formula  space group  system  method  remark  result  experimental value
Al₇As₃Sb₄  R3m  -  MGGAC  -  electron effective mass 0.38 m_e  -
B2 CoFe  -  -  r2SCAN  -  total magnetic moment per atom 2.41 μ_B/atom  saturation moment per atom = 2.5 μB (ordered CsCl type, 298 K, atomically ordered, approximate value)
ZrAuIn  P63mc  -  PET-OMat-S (machine-learned potential)  -  Hill shear modulus 40.64 GPa; Young's modulus (Voigt–Reuss–Hill average) 106.3 GPa; elastic constant C11 178.1 GPa; elastic constant C12 81.67 GPa; elastic constant C13 71.50 GPa; elastic constant C33 89.03 GPa  -
CuMoO₄-III  P-1  under biaxial strain of -1.5% in the (010) plane  HSE06  not the ground state  largest local magnetic moment (spin contribution) 0.769 μB; strain energy 3.028 meV/atom; half-trace of the in-plane stress tensor (compression negative) -2.885 GPa  -
NaLi₃TiS₄  P-43m  -  r2SCAN  -  low-frequency dielectric constant 6.1  -
InAlTe2  Pnma  -  PBEsol  -  calculated VBM–CBM gap 0.00 eV  -
Sc₂In₃Ga₃N₈  P3m1  -  PET-OMAD-S (machine-learned potential)  -  average volume per atom 13.6 Å³ per atom  -
MgZn₇S₆O₂  P3m1  -  PBEsol  -  harmonic mean of the directional hole effective masses 0.445 m_e; Hill shear modulus 32.76 GPa; Young's modulus (Voigt–Reuss–Hill average) 87.34 GPa; elastic constant C11 129.9 GPa; elastic constant C12 65.89 GPa; elastic constant C13 58.29 GPa  -
ScBi₅Ga₂O₂  I4/mmm  -  rev-vdW-DF2  doubtful: it includes the strain energy of another functional's geometry  formation energy -0.46 eV/atom  -
ordered TiGe₀.₅Si₀.₅  Amm2  -  LDA  -  calculated VBM–CBM gap 0.00 eV  -
ZnO  P6₃mc  under biaxial strain of -1% in the (11-20) plane  HSE06  -  calculated minimum direct energy gap 2.406 eV; strain energy 1.481 meV/atom; half-trace of the in-plane stress tensor (compression negative) -1.959 GPa  unstrained ZnO (wurtzite, P63mc): band gap = 3.4 eV (300 K)
HfTaTi₂N₄  I4/mmm  -  PBEsol  -  formation energy -1.70 eV/atom  -
WZrS2Se2  P3m1  +0.8% biaxial strain in the (0001) plane  HSE06  -  calculated VBM–CBM gap 0.00 eV  -
GaAl₃Sb₃As  Pmm2  under biaxial strain of +1.5% in the (100) plane  HSE06  -  longest As bond length in the first coordination shell 2.548 Å; strain perpendicular to the (100) plane -0.810 %  -
NbCu₅  Cmmm  -  HSE12s  -  calculated VBM–CBM gap 0.00 eV  -
inverse spinel Mg2TiO4  Imma  -  DD-r²SCANH  -  calculated minimum direct energy gap 5.430 eV  -